DFT results

When InGaSeS [P-3m1] (at 600 K) is calculated with r2SCAN+rVV10, the κ_lat (a axis) is 8.6 W m⁻¹ K⁻¹, the b-direction phonon thermal conductivity kph is 8.6 W m⁻¹ K⁻¹ and the κph ∥ c is 0.76 W m⁻¹ K⁻¹.
We ran HSE06 with spin–orbit coupling on conduction electrons in RuP3 [P-1] and found that its S at carrier concentration 1e+18 cm⁻³ and T = 300 K is -530 μV K⁻¹, its S at carrier concentration 1e+19 cm⁻³ and T = 300 K is -334 μV K⁻¹, its S at carrier concentration 1e+20 cm⁻³ and T = 300 K is -159 μV K⁻¹ and its S at carrier concentration 1e+21 cm⁻³ and T = 300 K is -58 μV K⁻¹.
We ran r2SCAN+U on ferric niobate [C2/m] (at 600 K) and found that its κ_lat (a axis) is 4.0 W m⁻¹ K⁻¹, its b-direction phonon thermal conductivity kph is 5.6 W m⁻¹ K⁻¹ and its κph ∥ c is 3.8 W m⁻¹ K⁻¹.
When TiWO4 [P2/m] is calculated with r2SCAN+U, the Ti-projected mean phonon frequency is 272 cm⁻¹, the W-projected mean phonon frequency is 168 cm⁻¹ and the O-projected mean phonon frequency is 443 cm⁻¹.